Calculated properties

* Ga₂Zn₂Au₅, (001) slab, about 10 Å thick (on the ordered crystal's own axes), with Ag for the outermost Au: DFT-PBEsol ⟨d_NN⟩ 2.562 Å, thickness between the outermost atoms 8.646 Å, nearest-neighbour separation between a substitutional atom and the host film 2.573 Å
* PtZr₂Ge₂(100) slab [No. 127], 13.1 Å film: DFT (r2SCAN) ⟨d_NN⟩ 2.626 Å, slab thickness d between the centres of the outermost atoms 12.08 Å, min. internuclear distance 2.487 Å
* RhAsP(001) slab [No. 4], 13.7 Å film: DFT (r2SCAN) ⟨d_NN⟩ 2.305 Å, slab thickness d between the centres of the outermost atoms 11.96 Å, min. internuclear distance 2.233 Å
* AgAuPt₂Sc₄(112̄0) slab [No. 166], 4.7 Å film: DFT (r2SCAN) ⟨d_NN⟩ 2.664 Å, slab thickness d between the centres of the outermost atoms 2.372 Å, min. internuclear distance 2.592 Å
* NbNaK₂O₄(100) slab [No. 82], 11.4 Å film: DFT-PBEsol ⟨d_NN⟩ 2.085 Å, slab thickness d between the centres of the outermost atoms 9.890 Å, min. internuclear distance 1.840 Å
* TiS₂ [No. 12], 2D sheet, 1 layer: r2SCAN+D3(BJ) ⟨d_NN⟩ 2.419 Å, thickness between the outermost atoms 2.811 Å, cell parameter a 3.410 Å
* PdNbSi(010) slab [No. 62], 5.6 Å film: DFT (r2SCAN) ⟨d_NN⟩ 2.487 Å, slab thickness d between the centres of the outermost atoms 3.980 Å, min. internuclear distance 2.416 Å
* BiSrCs(100) slab [No. 129], 11.4 Å film: hybrid DFT (HSE06) ⟨d_NN⟩ 3.489 Å, slab thickness d between the centres of the outermost atoms 8.572 Å, min. internuclear distance 3.260 Å
* ordered Cd₀.₅Zn₀.₅S(010) slab [No. 8], 3.9 Å film: hybrid DFT (HSE06) ⟨d_NN⟩ 2.311 Å, slab thickness d between the centres of the outermost atoms 2.595 Å, min. internuclear distance 2.254 Å
* Hf₃SiN(110) slab [No. 63], 6.4 Å film: DFT (r2SCAN) ⟨d_NN⟩ 2.241 Å, slab thickness d between the centres of the outermost atoms 5.326 Å, min. internuclear distance 2.062 Å
* Zn₂AuTi, (110) slab, about 9 Å thick, with Mg for the outermost Zn: DFT-PBEsol ⟨d_NN⟩ 2.654 Å, thickness between the outermost atoms 8.291 Å, nearest-neighbour separation between a substitutional atom and the host film 2.769 Å
* RuNbP(001) slab [No. 62], 7.1 Å film: DFT (r2SCAN) ⟨d_NN⟩ 2.423 Å, slab thickness d between the centres of the outermost atoms 5.681 Å, min. internuclear distance 2.323 Å
* hexagonal Laves phase Ru₂Y(101̄0) slab, 4.5 Å film: DFT (r2SCAN) ⟨d_NN⟩ 2.618 Å, slab thickness d between the centres of the outermost atoms 3.289 Å, min. internuclear distance 2.281 Å
* Zn₂IrSr(101̄0) slab [No. 194], 11.2 Å film: DFT (r2SCAN) ⟨d_NN⟩ 2.686 Å, slab thickness d between the centres of the outermost atoms 9.751 Å, min. internuclear distance 2.509 Å
* PbCs₂Cl₂At₂(100) slab [No. 139], 11.3 Å film: hybrid DFT (HSE06) ⟨d_NN⟩ 3.147 Å, slab thickness d between the centres of the outermost atoms 8.931 Å, min. internuclear distance 2.701 Å
* Lu₂Te₃(001) slab [No. 70], 6.3 Å film: hybrid DFT (HSE06) ⟨d_NN⟩ 2.930 Å, slab thickness d between the centres of the outermost atoms 4.341 Å, min. internuclear distance 2.891 Å
* Cu8Se [I4/mmm], (100) surface, 11.7 Å film: DFT (r2SCAN) ⟨d_NN⟩ 2.449 Å, slab thickness d between the centres of the outermost atoms 11.77 Å, min. internuclear distance 2.354 Å
* PdGdSb(101̄0) slab [No. 186], 3.9 Å film: DFT-PBEsol ⟨d_NN⟩ 2.720 Å, slab thickness d between the centres of the outermost atoms 3.728 Å, min. internuclear distance 2.621 Å
* Ni₄Pd₃Co₂(001) slab [No. 12], 5.5 Å film: DFT-PBEsol ⟨d_NN⟩ 2.442 Å, slab thickness d between the centres of the outermost atoms 3.910 Å, min. internuclear distance 2.362 Å
* Sc₃AsTe₃(010) slab [No. 11], 7.9 Å film: DFT (r2SCAN) ⟨d_NN⟩ 2.722 Å, slab thickness d between the centres of the outermost atoms 8.516 Å, min. internuclear distance 2.618 Å
* In₂ZnPd₂(100) slab [No. 127], 10.3 Å film: DFT (r2SCAN) ⟨d_NN⟩ 2.655 Å, slab thickness d between the centres of the outermost atoms 9.180 Å, min. internuclear distance 2.567 Å
* SnAsTe₃ [No. 160], 2D sheet, 1 layer: r2SCAN+rVV10 ⟨d_NN⟩ 2.899 Å, thickness between the outermost atoms 7.138 Å, cell parameter a 4.103 Å
* NaIO₃(100) slab [No. 62], 6.4 Å film: hybrid DFT (HSE06) ⟨d_NN⟩ 1.911 Å, slab thickness d between the centres of the outermost atoms 5.250 Å, min. internuclear distance 1.793 Å
* VOCl [No. 59], 2D sheet, 2 layers: r2SCAN+D3(BJ) ⟨d_NN⟩ 2.097 Å, thickness between the outermost atoms 13.17 Å, mean spacing of neighbouring layers 7.932 Å